{"formula": "Ca3O4Sr", "sg": "R-3m", "xc": "r2SCAN+rVV10", "bulk modulus K [GPa]": 113}